Calculated properties

Compound	Method	Remark	Result
the gas-phase reaction ScCp3 + H2O → ScCp2(OH) + CpH	transition-state theory on ωB97M(2)//PBE0-D3(BJ)	not checked against measurements; the reactants first form a complex; the barrier from the reactants' complex may be much higher	log10(k_obs/s⁻¹) under pseudo-first-order conditions, 100 Pa co-reactant, 200 °C 4.0; log10(k_obs/s⁻¹) under pseudo-first-order conditions, 100 Pa co-reactant, 300 °C 3.8; log10(k_obs/s⁻¹) under pseudo-first-order conditions, 100 Pa co-reactant, 400 °C 3.7
the reaction CH3C(CH2)OH* → CH3C(CH)OH* + H* on Rh(211)	rev-vdW-DF2	not checked against measurements	reaction energy for separately adsorbed reactants and products -0.04 eV